DFT results

Calculations on hexagonal Hf₂Se in P6₃/mmc with r2SCAN yield an elongation of the Wulff shape of 1, an equilibrium morphology flatness of 1.173, a largest {hkl} Wulff area fraction of 30 %, a Wulff-averaged surface energy of 1.55 J m-2, a formation energy of a 5 nm nanoparticle of -0.675 eV atom⁻¹ and a sphericity Ψ of the equilibrium particle shape of 0.94.
Calculations on K24Ag7FeF48 in P-1 with HSE06 yield a calculated E_g of 2.75 eV.
With r²SCAN, against HSE06's band edges, we obtain for an Ag interstitial in orthorhombic perovskite CaZrO₃ a position of the defect's donor level below E_CBM of 0.99 eV, an acceptor level above the VBM of 4.65 eV and a distance of the deepest charge transition level from the closer band edge of 1.58 eV.
Calculations on rhombohedral ordered GaSb₀.₅P₀.₅ in R3m with r²SCAN+rVV10 yield a bulk modulus B of 68 GPa.
Calculations on SrMn4O8 in C2/m with r2SCAN yield a density of 4.05 g/cc, a formation energy ΔE_cp relative to the most competing phases of 38 meV atom⁻¹ and an energy of cohesion of 5.13 eV atom⁻¹.
Calculations on the (0001) surface of Nb7Fe6 in R-3m with r2SCAN (remark: on the Nb side of (0001), with the saddle 0.59 eV below the gas) yield an E_a(H₂O(g) dissociative adsorption, r2SCAN) of 0.00 eV.
Calculations on NiAs-type PtBi with r2SCAN yield a density of 14.53 g/cc, a formation energy ΔE_cp relative to the most competing phases of -56 meV atom⁻¹ and a density of states at the Fermi energy of 0.45 per eV per atom.
Calculations on cubic Pr₂Pd₂₁P₆ in Fm3̄m with r2SCAN yield a ΔH_f of -0.67 eV atom⁻¹.